crystal  space group  system  functional  remark  result
orthorhombic Cu2O  Cmcm  -  r2SCAN+SOC  The undoped crystal's own electrons and holes change the coefficient by 10 μV/K or more up to 10¹⁸ per cm³ at 600 K and up to 10¹⁹ at 900 K, and the second set's often at heavier doping and lower temperature too. Those values, of which some even have their sign reversed, hang on the gap, and on giving electrons and holes the same relaxation time. r2SCAN usually makes a gap too narrow. HSE06 gives these bands a gap of 1.89 eV  ratio of a-axis electrical conductivity to relaxation time at 600 K without doping 0.017 ×10¹⁸ per Ω m s; ratio of a-axis electrical conductivity to relaxation time at 900 K without doping 0.32 ×10¹⁸ per Ω m s; σ_b/τ (undoped, 600 K) 0.011 ×10¹⁸ per Ω m s; σ_b/τ (undoped, 900 K) 0.17 ×10¹⁸ per Ω m s; intrinsic electrical conductivity in the c direction divided by the relaxation time at 600 K 0.011 ×10¹⁸ per Ω m s; intrinsic electrical conductivity in the c direction divided by the relaxation time at 900 K 0.20 ×10¹⁸ per Ω m s
orthorhombic AuNa2Sb  Cmcm  -  r2SCAN+rVV10  -  specific isochoric heat capacity c_v at T = 298 K 0.266 J g⁻¹ K⁻¹
cubic Ir7Mg4As6  Im-3m  -  r2SCAN  without LO-TO splitting  highest phonon wavenumber at q = 0 (without LO–TO splitting) 281 cm^-1
Sc2(SeO3)3  P63/m  holes  r2SCAN+SOC  The holes are so heavy that they may hop rather than move in bands, which the calculation assumes  thermopower S with 1e+18 carriers/cm³ at 300 K 770 μV/K; thermopower S with 1e+19 carriers/cm³ at 300 K 572 μV/K; thermopower S with 1e+20 carriers/cm³ at 300 K 373 μV/K; thermopower S with 1e+21 carriers/cm³ at 300 K 171 μV/K
rhombohedral FeCuF6  R-3  -  r2SCAN+U and HSE06  -  high-frequency dielectric constant ε_∞ 3.51; ionic contribution to the dielectric constant 4.18; RI 1.87; n_max − n_min 0.054; reflectivity below the band gap 0.092; optical polarizability 10.4 Å³ per formula unit
Mg3Sb2  P-3m1  holes  HSE06+SOC  -  thermopower S with 1e+18 carriers/cm³ at 900 K -107 μV/K; thermopower S with 1e+19 carriers/cm³ at 900 K 215 μV/K; thermopower S with 1e+20 carriers/cm³ at 900 K 161 μV/K
CoSb2O4  P42/m  -  r2SCAN+U  without LO-TO splitting  highest phonon wavenumber at q = 0 (without LO–TO splitting) 734 cm^-1
monoclinic ZrSe2  P21/m  -  r2SCAN  -  vib. free energy (50 K) 28 meV/atom; vib. free energy (100 K) 24 meV/atom; vib. free energy (200 K) 3 meV/atom; vib. free energy (298 K) -28 meV/atom; vib. free energy (600 K) -168 meV/atom; vib. free energy (1000 K) -413 meV/atom
MgInVO4  P4122  at 300 K  r2SCAN+U  -  frequency below which phonons contribute 50% of κ_L 70 cm^-1; frequency below which phonons contribute 90% of κ_L 177 cm^-1
orthorhombic PbO  Pmn21  -  r2SCAN and r2SCAN+rVV10  signs depend on the cell's orientation  electronic part of the linear electro-optic coefficient r33 -1.03 pm/V; electronic part of the linear electro-optic coefficient r13 0.50 pm/V; electronic part of the linear electro-optic coefficient r51 0.52 pm/V; electronic part of the linear electro-optic coefficient r23 -0.49 pm/V; electronic part of the linear electro-optic coefficient r42 -0.42 pm/V
monoclinic In2GeS4  C2/m  -  HSE06+SOC  -  undoped electrical conductivity over relaxation time along the best-conducting direction at 600 K 0.00022 ×10¹⁸ per Ω m s; undoped electrical conductivity over relaxation time along the best-conducting direction at 900 K 0.016 ×10¹⁸ per Ω m s; undoped σ/τ along the second-best conducting axis at 600 K 0.00017 ×10¹⁸ per Ω m s; undoped σ/τ along the second-best conducting axis at 900 K 0.014 ×10¹⁸ per Ω m s; electrical conductivity divided by relaxation time (undoped, third-best conducting axis, 600 K) 7.6e-05 ×10¹⁸ per Ω m s; electrical conductivity divided by relaxation time (undoped, third-best conducting axis, 900 K) 0.0063 ×10¹⁸ per Ω m s
triclinic CaGe2O5  P-1  free carriers (electrons)  HSE06+SOC  -  thermopower S with 1e+18 carriers/cm³ at 900 K -504 μV/K; thermopower S with 1e+19 carriers/cm³ at 900 K -309 μV/K; thermopower S with 1e+20 carriers/cm³ at 900 K -133 μV/K